Compound, Space group, Case, Method, Remark, Total spin magnetic moment of the cell [μ_B], Maximum site-projected spin moment [μ_B]
RuAl2, I4/mmm, "Pb substituting for Ru, 11.1% Pb", LDA, -, 0.013, 0.002
YScN₂, #160, "substitutional Si impurity at the N site (Si_N) (site 8 of 8), 1-in-24 replacement", GGA-PBEsol, doubtful: it relaxed to a cell whose proportions differ from the given one's by over 8%, 0.781, 0.236